Q: What does r²SCAN give for Co₃FeBa₂As₄ (space group Cm)?
A: The net magnetic moment μ is 0.00 μB/atom.

Task: estimate the r²SCAN result for Sc₇Si₃ (space group P312).
Answer: formation energy -0.61 eV/atom

Q: What does r²SCAN give for ZrAl₂N₃ (space group P6₃mc)?
A: The formation energy is -1.44 eV/atom.

Task: estimate the r2SCAN+rVV10 result for Mn₂ZnSiS₅ (space group Pmn2₁).
Answer: net magnetic moment μ 0.00 μB/atom

Task: estimate the r2SCAN+rVV10 result for Sn₃SrSe₄ (space group Pm3̄m).
Answer: volume per atom 27.8 A^3/atom

Task: estimate the r²SCAN result for Y2SiI2 (space group P-3m1).
Answer: D_calc 4.52 g cm⁻³, energy relative to competing phases -30 meV atom⁻¹ and cohesive energy 4.43 eV/atom

Task: estimate the r2SCAN+rVV10 result for arsenic monofluoride (space group P2₁).
Answer: theoretical E_g (direct) 0.59 eV

Task: estimate the r²SCAN result for BaBi2SnS6 (space group P21/m).
Answer: formation energy -0.83 eV/atom

Task: estimate the r²SCAN result for WLaSr₃N₅ (space group C2/c).
Answer: theoretical band-gap energy 1.62 eV

Task: estimate the r²SCAN result for the (11-20) surface of Cr2Ru3Al (space group P-3m1).
Answer: WF 4.73 eV

Task: estimate the r2SCAN+rVV10 result for MgAuScSiS4 (space group Pnnm).
Answer: formation energy -1.09 eV/atom

Q: What does r²SCAN give for the IrMnSi(111) surface (space group Pnma)?
A: The WF is 4.50 eV.

Q: What does r²SCAN give for Ag₂LaBa₂ (space group Cmmm)?
A: The volume per atom is 37.0 A^3/atom.

Q: What does r²SCAN give for Sn₂Al₂CuP₅ (space group C2)?
A: The volume per atom is 21.7 A^3/atom.

Q: What does HSE06 give for Mg₃SbP (space group R3c)?
A: The theoretical E_g (direct) is 0.87 eV.

Task: estimate the r2SCAN+U result for ReTi₅La₈O₂₄ (space group R3̄).
Answer: B_0 165 GPa

Task: estimate the the RPA on formation and cohesion (on r2SCAN's orbitals) result for Cs₂Se₂O₇ (space group P1).
Answer: formation energy in the random phase approximation -1.28 eV/atom

Q: What does r2SCAN+rVV10 give for In₃AsS₆ (space group P1̄)?
A: The D_calc is 4.57 g cm⁻³, the energy relative to competing phases is -1 meV atom⁻¹ and the cohesive energy is 3.57 eV/atom.

Task: estimate the r²SCAN result for B₂CO₅ (space group Cmc2₁).
Answer: B_0 181 GPa

Q: What does isotropic Eliashberg theory in r2SCAN give for Hf3TiC4 (space group Pm-3m)?
A: The r2SCAN superconducting transition temperature from isotropic Eliashberg theory is 0.0 K.

Task: estimate the r2SCAN+U result for V₃Cu₄O₈ (space group R3).
Answer: B_0 125 GPa

Task: estimate the r²SCAN result for alpha-NiS (space group P63/mmc).
Answer: net magnetic moment μ 0.00 μB/atom

Task: estimate the r2SCAN+U result for Nb₂TiO₄ (space group P1̄).
Answer: D_calc 5.76 g cm⁻³

Q: What does r2SCAN+D4 give for Lu2SiBr2 (space group P-3m1)?
A: The D_calc is 6.54 g cm⁻³ and the energy relative to competing phases is -8 meV atom⁻¹.

Task: estimate the r²SCAN result for Ni₂NbHf (space group R3m).
Answer: formation energy -0.30 eV/atom

Q: What does r²SCAN give for CoY₄Si₂ (space group P3̄)?
A: The formation energy is -0.59 eV/atom.

Q: What does r²SCAN give for the Al₂Ge₂O₇(103) surface (space group P2/m)?
A: The surface formation energy is 1.21 J/m^2.

Q: What does r2SCAN+rVV10 give for MoSn₃O₆ (space group Pc)?
A: The volume per atom is 15.6 A^3/atom.

Task: estimate the derived from G0W0 from HSE06 result for Cs9MgAs8Cl7 (space group P-42m) (start: HSE06).
Answer: G₀W₀ quasiparticle gap opening relative to HSE06 1.03 eV

Q: What does r2SCAN+U give for Mn₃O₆S (space group R3)?
A: The D_calc is 3.32 g cm⁻³ and the energy relative to competing phases is 169 meV atom⁻¹.

Task: estimate the r2SCAN+rVV10 result for Mo₂SnSe₅ (space group P2₁).
Answer: volume per atom 22.7 A^3/atom

Q: What does r2SCAN+rVV10 give for Sn₃AlSb₃ (space group P3m1)?
A: The volume per atom is 29.7 A^3/atom.